Computed values

PbSiS3 in Cmce / r²SCAN / volume 26.4 Å³ per atom
AlInSb2 in I-42d / HSEsol / volume 31.1 Å³ per atom
MnLu2O4 in Fd-3m / r²SCAN / volume 13.8 Å³ per atom
PbFrI3 in Pnma / r2SCAN+rVV10 / volume 47.9 Å³ per atom
Os2Ta3C3 in I4/mmm, NM calculation / r²SCAN / volume 12.0 Å³ per atom
KAs4O6F in P6mm / r2SCAN+rVV10 / volume 17.5 Å³ per atom
ZrTiB4 in P6/mmm / r²SCAN / volume 9.4 Å³ per atom
Nb6O12I7 in C2/m / r2SCAN+rVV10 / volume 24.6 Å³ per atom
Co2Ca in P63/mmc / GGA-PBE / volume 15.7 Å³ per atom
InRh2Mg in Fm-3m / r²SCAN / volume 15.6 Å³ per atom
CoWSi in F-43m / r2SCAN+rVV10 / volume 13.9 Å³ per atom
Ni2F5 in P-1 / r2SCAN+U / volume 13.6 Å³ per atom